{"compound": "In1.5Sc4.5WO12", "space_group": "R-3", "system": "random alloy", "method": "HSE06", "calculated electronic band gap E_g with SOC included [eV]": 4.51}